Simulation summary

r2SCAN run on (10-10) silicon carbide surface in P63 finished: surface energy = 2.77 J/m² [experiment: SiC (hexagonal, P63mc): mean surface energy = 3 J/m²]
r2SCAN+rVV10 run on CuPdCl4 in Pbam finished: density = 3.87 g/cm³, energy above competing phases = 33 meV/atom, cohesive energy = 3.03 eV/atom
G0W0@r2SCAN run on Cs3In5F12 in Im-3m, start: r²SCAN finished: quasiparticle weight Z at the Fermi level by G0W0 from r2SCAN = 0.60, narrowing of the bands at the Fermi level by G0W0 from r2SCAN = -3 %, occupied bandwidth by G0W0 from r2SCAN = 2.33 eV
r2SCAN run on Mn6Fe7 in R-3m finished: largest atomic moment = 3.80 μB, magnetisation = 0.00 T, size of the spin polarisation at Fermi level = 0.00 %
HSE06 run on SiBAs in Imm2 finished: least vertical distance from the electrons' band to the next, near its edge, in HSE06, up to 5 eV = 0.11 eV
r2SCAN+U run on Cr4GaLiO8 in F-43m finished: density = 4.87 g/cm³, energy above competing phases = -26 meV/atom
r2SCAN+rVV10 run on Ga2MgSe2S2 in R-3m finished: energy of formation = -1.04 eV per atom
r2SCAN's bands fitted to HSE06's (with spin-orbit coupling) run on Cd5Mg3Se16 in P1, temperature: 600, bands: hse06, carriers: holes, doping: 19 finished: band gap of the bands used, in HSE06 with spin-orbit coupling = 1.82 eV
r2SCAN+rVV10 run on CuRb5As2 in P63/mmc finished: density = 3.63 g/cm³, energy above competing phases = 6 meV/atom, cohesive energy = 2.22 eV/atom
HSE06 with spin-orbit coupling where it matters, over all directions run on GaAlGe2Si4Te2 in R-3m finished: mean electron mass = 0.37 electron masses
HSE06 run on AlGaBaLi2O2N2 in P2/m, temperature: 300 finished: lattice thermal conductivity in its best direction at 300 K by the Boltzmann equation in HSE06 = 9.74 W/(m K), mean lattice thermal conductivity with one isotope of each element at 300 K by the Boltzmann equation in HSE06 = 5.50 W/(m K), share of the heat-carrying phonons' scattering that is by four-phonon collisions at 300 K by the Boltzmann equation in HSE06 = 7.0 %, free path beyond which half of the heat is carried at 300 K by the Boltzmann equation in HSE06 = 27.3 nm, lattice thermal conductivity along a at 300 K by the Boltzmann equation in HSE06 = 3.36 W/(m K), lattice thermal conductivity along b at 300 K by the Boltzmann equation in HSE06 = 9.74 W/(m K)
r2SCAN run on RbSbTeO6 in Imma finished: energy of formation = -1.52 eV per atom
r2SCAN+rVV10 run on Se8S in P2/c finished: volume = 27.7 Å³ per atom
AMSET without the carriers' screening of phonons (r2SCAN's bands fitted to HSE06's, with spin-orbit coupling) run on AgInTe2 in I-42d, temperature: 900, bands: hse06, carriers: holes, doping: 19 finished: share of polar phonons in the pure crystal's scattering of holes at 900 K = 86 %, rate at which polar phonons scatter holes in the pure crystal at 900 K = 93.5 per ps, conductivity with 10¹⁹ holes per cm³ at 900 K by AMSET = 41 S/cm, Seebeck coefficient with 10¹⁹ holes per cm³ at 900 K by AMSET = 409 μV/K
r2SCAN run on Nb3Mg2La3O14 in P1 finished: energy of formation = -3.32 eV per atom
r2SCAN run on NiHfGe in F-43m finished: shear modulus = 93 GPa, Young's modulus = 233 GPa